Simulation summary

Compound	Symmetry	System	Method	Result	measured
monoclinic ZrO2	P2_1/c	(11-1) face, O termination above O and O	r2SCAN	surface energy 1.16 J/m²	ZrO2 (monoclinic, P21/c): mean surface energy = 1.9 J/m² (surface enthalpy, derived from calorimetric data)
rhombohedral NaSr3SbO6	R-3c	(10-11) face, half a plane of NaSr termination above O, from the bulk band edges	r2SCAN	ionization energy 4.56 eV	-